Task: estimate the DFT-PBEsol result for ordered Al0.5Ga1.5AsN (Fmm2).
Answer: mean bond length at the Al site for 2-fold coordination 1.955 Å